Compound, System, Theory, Remark, Result
[Zr(OH)₂(H₂O)₆]²⁺ + NH₂OH = [Zr(NH₂O)(OH)(H₂O)₅]²⁺ + 2 H₂O (aqueous), "ligand, in any protonation state: hydroxylamine", r2SCAN-D4/SMD//B3LYP-D4 with no outer waters, "not checked against measurements, and ωB97M-V/SMD's mean absolute error on binding constants is 8.1 log units", logarithm of the equilibrium constant (log_10 K) at 25 °C 8.3
Zr(O₂)(OH)₂(H₂O)₂ + H₂O₂ = Zr(O₂)₂(H₂O)₄ (aqueous), "ligand, in any protonation state: peroxide", r2SCAN-D4/SMD//B3LYP-D4 with 12 explicit outer waters, "not checked against measurements, and ωB97M-V/SMD's mean absolute error on binding constants is 1.8 log units", logarithm of the equilibrium constant (log_10 K) at 25 °C 11.9
aqueous conversion of [Ti(C₂H₄NO₂)(OH)₃(H₂O)] and C₂H₅NO₂ into [Ti(C₂H₄NO₂)₂(OH)₂] with elimination of 2 H₂O, "ligand, in any protonation state: glycinate", ωB97M-V/SMD//B3LYP-D4 with 12 explicit outer waters plus a DLPNO-CCSD(T) correction found without them, "not checked against measurements, and ωB97M-V/SMD's mean absolute error on binding constants is 1.8 log units", logarithm of the equilibrium constant (log_10 K) at 25 °C -0.6
aqueous ligand substitution [TaF(OH)₄(H₂O)] + HF → [TaF₂(OH)₃(H₂O)] + H₂O, -, ωB97M-V/SMD//B3LYP-D4 with 12 explicit outer waters, "not checked against measurements, and ωB97M-V/SMD's mean absolute error on binding constants is 1.8 log units", logarithm of the equilibrium constant (log_10 K) at 25 °C 5.5; Δ_rG⦵(25 °C) -31.3 kJ/mol
aqueous ligand substitution [Sb(OH)₄]⁻ + C₂H₄O₂ → [Sb(C₂H₃O₂)(OH)₃]⁻ + H₂O, "ligand, in any protonation state: acetate", LC-ωPBE-D3(BJ)/SMD//B3LYP-D4 with no outer waters, "not checked against measurements, and ωB97M-V/SMD's mean absolute error on binding constants is 8.1 log units", logarithm of the equilibrium constant (log_10 K) at 25 °C 8.0
the aqueous equilibrium [VO(OH)3] + C6H6O2 ⇌ [VO(C6H5O2)(OH)2] + H2O, "ligand, in any protonation state: catecholate", ωB97M-V/SMD//B3LYP-D4 with no outer waters, "not checked against measurements, and ωB97M-V/SMD's mean absolute error on binding constants is 8.1 log units", logarithm of the equilibrium constant (log_10 K) at 25 °C -1.9; Δ_rG⦵(25 °C) 10.9 kJ/mol
[Hf(OH)₂(H₂O)₆]²⁺ + HF = [HfF(OH)(H₂O)₅]²⁺ + 2 H₂O (aqueous), -, ωB97M-V/SMD//B3LYP-D4 with 12 explicit outer waters, "not checked against measurements, and ωB97M-V/SMD's mean absolute error on binding constants is 1.8 log units", logarithm of the equilibrium constant (log_10 K) at 25 °C 9.6; Δ_rG⦵(25 °C) -54.9 kJ/mol
aqueous conversion of [TaO(OH)₃(H₂O)₂] and C₂H₂O₄ into [Ta(C₂O₄)(OH)₃(H₂O)] with elimination of 2 H₂O, "ligand, in any protonation state: oxalate", LC-ωPBE-D3(BJ)/SMD//B3LYP-D4 with no outer waters, "not checked against measurements, and ωB97M-V/SMD's mean absolute error on binding constants is 8.1 log units", logarithm of the equilibrium constant (log_10 K) at 25 °C 14.5
[WO₃(O₂)]2- + H₂O₂ = [WO(O₂)₂(OH)₂]2- (aqueous), "ligand, in any protonation state: peroxide", ωB97M-V/C-PCM//B3LYP-D4 with no outer waters, "not checked against measurements, and ωB97M-V/SMD's mean absolute error on binding constants is 8.1 log units", logarithm of the equilibrium constant (log_10 K) at 25 °C 5.2
aqueous ligand substitution [NbO(OH)₄(H₂O)]⁻ + H₄SiO₄ → [NbO(H₃SiO₄)(OH)₃(H₂O)]⁻ + H₂O, "ligand, in any protonation state: silicate", PBE0-D3(BJ)/SMD//B3LYP-D4 with 12 explicit outer waters, "not checked against measurements, and ωB97M-V/SMD's mean absolute error on binding constants is 1.8 log units", logarithm of the equilibrium constant (log_10 K) at 25 °C 2.2
the aqueous equilibrium [MoO2(C2H3O2)(OH)(H2O)2] + C2H4O2 ⇌ [MoO2(C2H3O2)(C2H4O2)(OH)(H2O)] + H2O, "ligand, in any protonation state: acetate", DLPNO-CCSD(T)/CBS//B3LYP-D4 plus ωB97M-V/SMD solvation with no outer waters, "not checked against measurements, and ωB97M-V/SMD's mean absolute error on binding constants is 8.1 log units", logarithm of the equilibrium constant (log_10 K) at 25 °C -0.4
the aqueous equilibrium [MoF(OH)3(H2O)2] + HF ⇌ [MoF2(OH)2(H2O)2] + H2O, -, r2SCAN-D4/SMD//B3LYP-D4 with 12 explicit outer waters, "not checked against measurements, and ωB97M-V/SMD's mean absolute error on binding constants is 1.8 log units", logarithm of the equilibrium constant (log_10 K) at 25 °C 3.1
aqueous ligand substitution [WO₂(OH)₂(H₂O)₂] + H₂O₂ → [WO(O₂)(OH)₂(H₂O)₂] + H₂O, "ligand, in any protonation state: peroxide", ωB97M-V/SMD//B3LYP-D4 with 12 explicit outer waters, "not checked against measurements, and ωB97M-V/SMD's mean absolute error on binding constants is 1.8 log units", logarithm of the equilibrium constant (log_10 K) at 25 °C 3.6; Δ_rG⦵(25 °C) -20.5 kJ/mol
the aqueous equilibrium [WO3(OH)]⁻ + C2H5NO2 ⇌ [WO2(C2H4NO2)(OH)2]⁻, "ligand, in any protonation state: glycinate", r2SCAN-D4/SMD//B3LYP-D4 with 12 explicit outer waters, "not checked against measurements, and ωB97M-V/SMD's mean absolute error on binding constants is 1.8 log units", logarithm of the equilibrium constant (log_10 K) at 25 °C 2.2
the aqueous equilibrium [AsO2(OH)2]⁻ + C2H4O2 ⇌ [AsO2(C2H3O2)(OH)]⁻ + H2O, "ligand, in any protonation state: acetate", ωB97M-V/SMD//B3LYP-D4 with 12 explicit outer waters, "not checked against measurements, and ωB97M-V/SMD's mean absolute error on binding constants is 1.8 log units; a species may have a lower form", logarithm of the equilibrium constant (log_10 K) at 25 °C -4.3; Δ_rG⦵(25 °C) 24.3 kJ/mol
aqueous ligand substitution [WO₂(H₃SiO₄)(OH)(H₂O)₂] + H₄SiO₄ → [WO₂(H₃SiO₄)₂(H₂O)₂] + H₂O, "ligand, in any protonation state: silicate", ωB97M-V/SMD//B3LYP-D4 with 12 explicit outer waters, "not checked against measurements, and ωB97M-V/SMD's mean absolute error on binding constants is 1.8 log units", logarithm of the equilibrium constant (log_10 K) at 25 °C 0.9; Δ_rG⦵(25 °C) -4.9 kJ/mol
the aqueous equilibrium [Si(OH)4] + C4H6O5 ⇌ [Si(C4H4O5)(OH)2(H2O)] + H2O, "ligand, in any protonation state: L-malate", r2SCAN-D4/SMD//B3LYP-D4 with 12 explicit outer waters, "not checked against measurements, and ωB97M-V/SMD's mean absolute error on binding constants is 1.8 log units", logarithm of the equilibrium constant (log_10 K) at 25 °C -3.2
aqueous ligand substitution [MoO₃(C₂H₃O₂)(H₂O)]⁻ + C₂H₄O₂ → [MoO₃(C₂H₃O₂)(C₂H₄O₂)]⁻ + H₂O, "ligand, in any protonation state: acetate", r2SCAN-D4/SMD//B3LYP-D4 with 12 explicit outer waters, "not checked against measurements, and ωB97M-V/SMD's mean absolute error on binding constants is 1.8 log units", logarithm of the equilibrium constant (log_10 K) at 25 °C -0.7
aqueous complexation reaction [TiO(H₂O)₅]2+ + NH₃ = [TiO(NH₃)(H₂O)₄]2+ + H₂O, -, PBE0-D3(BJ)/SMD//B3LYP-D4 with 12 explicit outer waters, "not checked against measurements, and ωB97M-V/SMD's mean absolute error on binding constants is 1.8 log units", logarithm of the equilibrium constant (log_10 K) at 25 °C 6.8
formation of [SiO₂(C₂H₃O₂)(OH)]²⁻ from [SiO₂(OH)₂]²⁻ and C₂H₄O₂ in aqueous solution with release of H₂O, "ligand, in any protonation state: acetate", ωB97M-V/SMD//B3LYP-D4 with 12 explicit outer waters, "not checked against measurements, and ωB97M-V/SMD's mean absolute error on binding constants is 1.8 log units", logarithm of the equilibrium constant (log_10 K) at 25 °C 0.1; Δ_rG⦵(25 °C) -0.6 kJ/mol
the aqueous equilibrium [Sb(OH)3] + C2H4O2 ⇌ [Sb(C2H3O2)(OH)2(H2O)], "ligand, in any protonation state: acetate", ωB97M-V/SMD//B3LYP-D4 with 12 explicit outer waters, "not checked against measurements, and ωB97M-V/SMD's mean absolute error on binding constants is 1.8 log units", logarithm of the equilibrium constant (log_10 K) at 25 °C 1.2; Δ_rG⦵(25 °C) -6.9 kJ/mol
the aqueous equilibrium [Ti(OH)4(H2O)2] + CH3O3S⁻ + H⁺ ⇌ [Ti(CH3O3S)(OH)3(H2O)2] + H2O, "ligand, in any protonation state: methanesulfonate", ωB97M-V/C-PCM//B3LYP-D4 with no outer waters and a literature proton hydration energy, "not checked against measurements, and ωB97M-V/SMD's mean absolute error on binding constants is 8.1 log units", logarithm of the equilibrium constant (log_10 K) at 25 °C 6.9
ligand exchange [TeCl₂(OH)₂(H₂O)] + Cl⁻ + H⁺ ⇌ [TeCl₃(OH)(H₂O)] + H₂O in water, -, PBE0-D3(BJ)/SMD//B3LYP-D4 with 12 explicit outer waters, "not checked against measurements, and ωB97M-V/SMD's mean absolute error on binding constants is 1.8 log units", logarithm of the equilibrium constant (log_10 K) at 25 °C -2.3
aqueous ligand substitution [Si(C₂O₄)(OH)₃]⁻ + C₂H₂O₄ → [Si(C₂O₄)₂(OH)(H₂O)]⁻ + H₂O, "ligand, in any protonation state: oxalate", ωB97M-V/SMD//B3LYP-D4 with 12 explicit outer waters, "not checked against measurements, and ωB97M-V/SMD's mean absolute error on binding constants is 1.8 log units", logarithm of the equilibrium constant (log_10 K) at 25 °C 3.5; Δ_rG⦵(25 °C) -20.2 kJ/mol
the aqueous equilibrium [WO3F(OH)]²⁻ + HF ⇌ [WO2F2(OH)2]²⁻, -, PBE0-D3(BJ)/SMD//B3LYP-D4 with no outer waters, "not checked against measurements, and ωB97M-V/SMD's mean absolute error on binding constants is 8.1 log units", logarithm of the equilibrium constant (log_10 K) at 25 °C 7.1
aqueous conversion of [TaO(OH)₃(H₂O)₂] and C₄H₆O₆ into [Ta(C₄H₄O₆)(OH)₃(H₂O)] with elimination of 2 H₂O, "ligand, in any protonation state: L-tartrate", PBE0-D3(BJ)/SMD//B3LYP-D4 with 12 explicit outer waters, "not checked against measurements, and ωB97M-V/SMD's mean absolute error on binding constants is 1.8 log units", logarithm of the equilibrium constant (log_10 K) at 25 °C 7.8
MoOF₄(HF) + HF = MoF₆(H₂O) (aqueous), -, ωB97M-V/C-PCM//B3LYP-D4 with no outer waters, "not checked against measurements, and ωB97M-V/SMD's mean absolute error on binding constants is 8.1 log units", logarithm of the equilibrium constant (log_10 K) at 25 °C -18.2
the aqueous equilibrium [MoO4]²⁻ + H2O2 ⇌ [MoO3(O2)]²⁻ + H2O, "ligand, in any protonation state: peroxide", ωB97M-V/SMD//B3LYP-D4 with no outer waters, "not checked against measurements, and ωB97M-V/SMD's mean absolute error on binding constants is 8.1 log units", logarithm of the equilibrium constant (log_10 K) at 25 °C 2.1; Δ_rG⦵(25 °C) -12.3 kJ/mol
the aqueous equilibrium [SiF5(OH)]²⁻ + HF ⇌ [SiF6]²⁻ + H2O, -, r2SCAN-D4/SMD//B3LYP-D4 with no outer waters, "not checked against measurements, and ωB97M-V/SMD's mean absolute error on binding constants is 8.1 log units", logarithm of the equilibrium constant (log_10 K) at 25 °C 11.6
aqueous ligand substitution [Si(OH)₄] + C₄H₆O₆ → [Si(C₄H₅O₆)(OH)₃] + H₂O, "ligand, in any protonation state: L-tartrate", ωB97M-V/SMD//B3LYP-D4 with 12 explicit outer waters, "not checked against measurements, and ωB97M-V/SMD's mean absolute error on binding constants is 1.8 log units", logarithm of the equilibrium constant (log_10 K) at 25 °C 0.6; Δ_rG⦵(25 °C) -3.4 kJ/mol
aqueous ligand substitution [MoO₂(OH)₂(H₂O)] + C₂H₂O₄ → [MoO₂(C₂O₄)(H₂O)₂] + H₂O, "ligand, in any protonation state: oxalate", LC-ωPBE-D3(BJ)/SMD//B3LYP-D4 with no outer waters, "not checked against measurements, and ωB97M-V/SMD's mean absolute error on binding constants is 8.1 log units", logarithm of the equilibrium constant (log_10 K) at 25 °C 1.8
aqueous equilibrium [WO3(OH)]⁻ + C3H4O4 ⇌ [WO2(C3H2O4)(OH)(H2O)]⁻, "ligand, in any protonation state: malonate", r2SCAN-D4/SMD//B3LYP-D4 with 12 explicit outer waters, "not checked against measurements, and ωB97M-V/SMD's mean absolute error on binding constants is 1.8 log units", logarithm of the equilibrium constant (log_10 K) at 25 °C 5.9